Simulation summary

When Cu₃Mo₂ [P4/nmm] is calculated with DFT (PBEsol), the electronic density of states near the Fermi level (within about 0.2 eV) is 0.631 states/eV per atom.
We ran HSE06 hybrid DFT on GeMnVW [F4̄3m] (remark: not the ground state; doubtful) and found that its electronic density of states near the Fermi level (within about 0.2 eV) is 0.458 states/eV per atom and its avg. Fermi velocity v_F is 6.617 10⁵ m/s.
We ran r2SCAN meta-GGA on Pd2B [Pnnm] (-1.6% uniaxial strain along [010]) and found that its electronic density of states near the Fermi level (within about 0.2 eV) is 0.266 states/eV per atom, its E(ε) − E(0) is 0.770 meV per atom and its uniaxial stress σ (positive in tension) is -1.175 GPa.
We ran HSE06 hybrid DFT on InN₂STi₄ [P6̄m2] (ε_biax = +2.4% in the (112̄0) plane) and found that its electronic density of states near the Fermi level (within about 0.2 eV) is 0.411 states/eV per atom, its E(ε) − E(0) is 16.80 meV per atom and its mean in-plane stress σ_∥ (positive = tensile) is 8.130 GPa.
We ran TASK on Fe2Sn [P-3m1] and found that its electronic density of states near the Fermi level (within about 0.2 eV) is 0.768 states/eV per atom, its spin polarization near the Fermi level is -69.98 % and its maximum local spin moment is 2.979 Bohr magnetons.
When AgAl₂Cu₂Ir₃ [Pmmm] is calculated with r2SCAN meta-GGA, the electronic density of states near the Fermi level (within about 0.2 eV) is 0.417 states/eV per atom, the VRH shear modulus G is 87.14 GPa, the polycrystalline Young's modulus (Hill) is 230.4 GPa, the Poisson's ratio (Voigt–Reuss–Hill average) is 0.322, the longitudinal sound speed in the polycrystalline material is 4.995 km s⁻¹ and the polycrystalline shear wave velocity is 2.559 km s⁻¹.
We ran HSE06 hybrid DFT on WMo7 [Fm-3m] and found that its electronic density of states near the Fermi level (within about 0.2 eV) is 1.038 states/eV per atom.
When HfNbS₆Sn [R3] is calculated with r2SCAN+rVV10, the electronic density of states near the Fermi level (within about 0.2 eV) is 0.232 states/eV per atom, the VRH shear modulus G is 24.14 GPa, the polycrystalline Young's modulus (Hill) is 59.22 GPa, the c11 is 131.2 GPa, the c12 is 31.12 GPa and the c13 is 9.90 GPa.
When PtS₂Se₄Ta₂ [P3m1] (at the lattice parameters of HfTa₂S₂Se₄) is calculated with TM, the electronic density of states near the Fermi level (within about 0.2 eV) is 0.744 states/eV per atom.
We ran HSE06 hybrid DFT on AgAl₃Ba₂Tl₄ [P4̄m2] and found that its electronic density of states near the Fermi level (within about 0.2 eV) is 0.360 states/eV per atom.
When GaTi₃ [I4/mmm] (+3% (001) biaxial strain, out-of-plane dimension fixed) is calculated with r2SCAN meta-GGA, the electronic density of states near the Fermi level (within about 0.2 eV) is 0.874 states/eV per atom, the avg. Fermi velocity v_F is 2.525 10⁵ m/s, the E(ε) − E(0) is 22.51 meV per atom and the mean in-plane stress σ_∥ (positive = tensile) is 7.648 GPa.
When Al₃Cu₂ [P3̄m1] (ε_biax = +0.8% in the (101̄0) plane) is calculated with r2SCAN+D3(BJ), the electronic density of states near the Fermi level (within about 0.2 eV) is 0.223 states/eV per atom.
We ran vdW-DF-cx on Pt₅Sc [P6/mmm] and found that its electronic density of states near the Fermi level (within about 0.2 eV) is 0.758 states/eV per atom.
We ran HSE06 hybrid DFT on CrB-type scandium monosilicide [Cmcm] (ε_biax = +1% in the (100) plane) and found that its electronic density of states near the Fermi level (within about 0.2 eV) is 0.383 states/eV per atom and its avg. Fermi velocity v_F is 6.151 10⁵ m/s.
When MoRh₈ [I4/mmm] (-3% (001) biaxial strain, out-of-plane dimension fixed) is calculated with WC, the electronic density of states near the Fermi level (within about 0.2 eV) is 0.953 states/eV per atom.
We ran r2SCAN meta-GGA on FeAl2B2 [P4/mbm] and found that its electronic density of states near the Fermi level (within about 0.2 eV) is 0.307 states/eV per atom, its spin polarization near the Fermi level is 28.96 %, its VRH shear modulus G is 137.9 GPa, its polycrystalline Young's modulus (Hill) is 337.6 GPa, its c11 is 467.0 GPa and its c12 is 101.6 GPa.